DFT results

[r2SCAN+rVV10] tetragonal (P4mm) PbTiO3(001) sandwiched between SrO-terminated SrRuO3(001) electrodes under short-circuit conditions, 17 cation planes thick, ending in TiO2, cubic perovskite SrRuO3 strained to fit the film, abrupt single-domain model, with Nb in place of all the outermost cations at its top interface, polarized away from the top interface, at the interface that the polarization points toward (remark: not checked against measurements): density of atomic contacts across the interface between film-side Ti and electrode-side Sr = 26.6 per nm², shortest contact distance between film Ti and electrode Sr atoms = 3.44 angstrom, mean interfacial bond length between film Ti and electrode Sr = 3.44 angstrom, density of atomic contacts across the interface between film-side Pb and electrode-side Sr = 6.6 per nm², shortest contact distance between film Pb and electrode Sr atoms = 3.99 angstrom, mean interfacial bond length between film Pb and electrode Sr = 3.99 angstrom
[r2SCAN+rVV10] (001)-oriented tetragonal P4mm PbTiO3 sandwiched between SrO-terminated SrRuO3(001) (bottom) and Al(001) (top), with the electrodes shorted, 17 cation planes thick, ending in TiO2, cubic perovskite SrRuO3 and fcc Al strained to fit the film, abrupt single-domain model, polarized away from the top interface, reached by spontaneous reversal from the opposite polarity, at the interface that the polarization points toward (remark: not checked against measurements; an electrode reconstructed; the film reconstructed here): density of atomic contacts across the interface between film-side Ti and electrode-side Sr = 26.6 per nm², shortest contact distance between film Ti and electrode Sr atoms = 3.45 angstrom, mean interfacial bond length between film Ti and electrode Sr = 3.45 angstrom, density of atomic contacts across the interface between film-side Pb and electrode-side Sr = 6.6 per nm², shortest contact distance between film Pb and electrode Sr atoms = 4.00 angstrom, mean interfacial bond length between film Pb and electrode Sr = 4.00 angstrom